First-principles data

We ran PET-OMat-S (machine-learned potential) on tetragonal CaO4PbV (I4mm) and found that its C44 is 28.25 GPa.
We ran PET-OMAD-S (machine-learned potential) on TaNb3P4 (C2) (remark: without LO-TO splitting) and found that its highest Γ-point phonon frequency is 391 cm-1.
We ran MACE-MPA-0 (machine-learned potential) on tetragonal Ba3HfO9Pb2 (P4/mmm) (remark: without LO-TO splitting) and found that its highest Γ-point phonon frequency is 651 cm-1.
We ran DFT (PBEsol) on Ba2SmCu3O7 (Pmmm) (+2.4% biaxial strain in the (001) plane) and found that its electronic DOS in a window of about ±0.4 eV centered on the Fermi energy is 0.720 states/eV per atom, its spin polarization P close to the Fermi level is 53.19 % and its mean in-plane normal stress in the tension-positive convention is 6.512 GPa.